Crystal & Space group & Functional & B$_0$ [GPa] \\
\hline
orthorhombic Cd$_5$P$_2$I$_4$ & C222 & r²SCAN+rVV10 & 28 \\